Computed values

At the r²SCAN-D4/SMD//B3LYP-D4 level, Ge-Ge bond oxidation by aqueous peracetic acid (Ge cluster model Ge(OH)3-GeH3) (3 further explicit waters, etchant at 1 mol/L, multistep oxidation) (remark: this method missed its lab check) shows a Gibbs energy change ΔG for forming the prereaction complex from the separated reactants at 25 °C of 16.7 kJ/mol, a Gibbs free energy of the first transition state (Ge-O bond formation) relative to the separated reactants at 25 °C of 65.3 kJ/mol, a G_rel of the intermediate (adduct, 25 °C, separated reactants as reference) of 51.7 kJ/mol, a TS2 free energy at 25 °C referenced to infinitely separated reactants (Ge-O bond making, Ge-Ge and O-O bond breaking) of 60.2 kJ/mol and a Gibbs free energy of the product complex relative to the separated reactants at 25 °C of -347.8 kJ/mol.
At the DLPNO-CCSD(T)/CBS//B3LYP-D4 plus ωB97M-V/SMD solvation level, the acid-hydrolytic rupture of the Si–N linkage of Si(NH2)3-NHSiH3 (a molecular model of silicon nitride) by H3O⁺ in aqueous media (3 further explicit waters, etchant at 1 mol/L, associative path) (remark: this method missed its lab check) shows a Gibbs energy change ΔG for forming the prereaction complex from the separated reactants at 25 °C of -23.0 kJ/mol, a Gibbs free energy of the first transition state (Si-O bond formation) relative to the separated reactants at 25 °C of -0.6 kJ/mol, a free-energy difference at 25 °C (first intermediate, an adduct, minus separated reactants) of -18.8 kJ/mol, a free energy at 25 °C of the second activated complex (3 hydrogen transfers) relative to the sum of the individual reactant free energies of 5.3 kJ/mol, a relative Gibbs energy of the adduct INT2 (25 °C, separated reactants as zero) of -76.1 kJ/mol and a G_rel of the 3rd TS (Si-O bond-forming step, T = 25 °C, zero at separated reactants) of -17.9 kJ/mol.
At the PBE0-D3(BJ)/SMD//B3LYP-D4 level, the aqueous cleavage of the Si-N bond of Si(OH)2-NH in the ring Si(OH)2NH(SiH2NH) (a cluster model of silicon nitride) by water (3 further explicit waters, in pure water, associative path) (remark: this method missed its lab check) shows a Gibbs energy change ΔG for forming the prereaction complex from the separated reactants at 25 °C of 7.5 kJ/mol, a Gibbs free energy of the first transition state (Si-O bond formation) relative to the separated reactants at 25 °C of 43.3 kJ/mol, a G_rel of the intermediate (adduct, 25 °C, separated reactants as reference) of 30.2 kJ/mol and a Gibbs free energy of the product complex relative to the separated reactants at 25 °C of -94.1 kJ/mol.
According to PBE0-D3(BJ)/SMD//B3LYP-D4, the aqueous cleavage of the Si-Si bond of SiH-Si across the dimer of a nine-atom cage cut from Si(100) and capped with H (a cluster model of silicon) by water (3 further explicit waters, in pure water, direct path with no adduct) (remark: this method missed its lab check) has a Gibbs energy change ΔG for forming the prereaction complex from the separated reactants at 25 °C of 19.8 kJ/mol, a Gibbs energy of activation Δ‡G at 25 °C for step 1 (silicon–oxygen bond formation, silicon–silicon bond cleavage and hydrogen transfer) referenced to the separated reactants of 92.0 kJ/mol, a relative Gibbs energy ΔG of the intermediate (bond cleaved, incoming group bound to the central atom, 25 °C, separated reactants as zero) of 87.3 kJ/mol, a free energy at 25 °C of the second activated complex (2 hydrogen transfers) relative to the sum of the individual reactant free energies of 85.8 kJ/mol and a Gibbs free energy of the product complex relative to the separated reactants at 25 °C of -15.9 kJ/mol.
According to ωB97M-V/C-PCM//B3LYP-D4, the aqueous Si(GeH3)2(OH)-GeH3 + HF reaction (Si–Ge cleavage, SiGe cluster model) (3 further explicit waters, etchant at 1 mol/L, associative path) (remark: this method missed its lab check) has a Gibbs energy change ΔG for forming the prereaction complex from the separated reactants at 25 °C of 26.5 kJ/mol, a free-energy difference at 25 °C (first intermediate, an adduct, minus separated reactants) of 69.3 kJ/mol, a Gibbs energy of the Si–Ge cleavage transition state (TS2) at 25 °C measured from the reactants at infinite separation of 85.5 kJ/mol, a G_rel of intermediate 2 after bond scission and attachment of a new group to the center (25 °C, reference: separated reactants) of 80.1 kJ/mol and a Gibbs free energy of the product complex relative to the separated reactants at 25 °C of -64.0 kJ/mol.
According to LC-ωPBE-D3(BJ)/SMD//B3LYP-D4, the reaction in water of the OH⁻ anion with the silicon nitride model compound Si(NHSiH3)2(NH2)-NH2 to break the Si–N bond (3 further explicit waters, etchant at 1 mol/L, associative path) (remark: this method missed its lab check) has a Gibbs energy change ΔG for forming the prereaction complex from the separated reactants at 25 °C of 31.8 kJ/mol, a Gibbs free energy of the first transition state (Si-O bond formation) relative to the separated reactants at 25 °C of 64.1 kJ/mol, a free-energy difference at 25 °C (first intermediate, an adduct, minus separated reactants) of 45.9 kJ/mol, a relative Gibbs energy of the adduct INT2 (25 °C, separated reactants as zero) of 18.5 kJ/mol and a Gibbs free energy of the product complex relative to the separated reactants at 25 °C of -34.8 kJ/mol.
According to ωB97M-V/SMD//B3LYP-D4, the aqueous cleavage of the Si-Ge bond of SiH3-GeH3 (a cluster model of SiGe) by water (3 further explicit waters, in pure water, direct path with no adduct) (remark: this method missed its lab check) has a Gibbs energy change ΔG for forming the prereaction complex from the separated reactants at 25 °C of 21.3 kJ/mol, a Gibbs energy of the first transition state relative to the separated reactants (Si-O forms, Si-Ge breaks and 2 H transfers, 25 °C) of 107.8 kJ/mol, a relative Gibbs energy ΔG of the intermediate (bond cleaved, incoming group bound to the central atom, 25 °C, separated reactants as zero) of 93.0 kJ/mol and a Gibbs free energy of the product complex relative to the separated reactants at 25 °C of -42.0 kJ/mol.
According to PBE0-D3(BJ)/SMD//B3LYP-D4, the aqueous cleavage of the Si-O bond of Si(OSi(OH)3)2F-OSi(OH)3 (a cluster model of SiO2) by OH⁻ (3 further explicit waters, etchant at 1 mol/L, associative path) (remark: this method missed its lab check) has a Gibbs energy change ΔG for forming the prereaction complex from the separated reactants at 25 °C of -57.8 kJ/mol, a Gibbs free energy difference ΔG at 25 °C of transition state 1 (Si-O formation accompanied by H transfer) with respect to the sum of the isolated reactants of 4.3 kJ/mol, a G_rel of the intermediate (adduct, 25 °C, separated reactants as reference) of -32.2 kJ/mol, a Gibbs energy of the Si–O cleavage transition state (TS2) at 25 °C measured from the reactants at infinite separation of -7.0 kJ/mol and a Gibbs free energy of the product complex relative to the separated reactants at 25 °C of -49.8 kJ/mol.